O vacancy in amorphous In–Ga–Zn–O with a cation ratio In:Ga:Zn of 3:1:2, averaged over samples by HISS (remark: a learned potential made the glass; not checked against measurements) => migration energy for long-range transport measured from the global-minimum site, charge state +2 1.64 eV
oxygen vacancy in amorphous In–Zn–O (In:Zn = 1:2), structure 6, 156 atoms per cell by DD-PBE0 (remark: a learned potential made the glass; not checked against measurements; the highest saddle's energy is only estimated) => migration energy for long-range transport measured from the global-minimum site, charge state +2 1.39 eV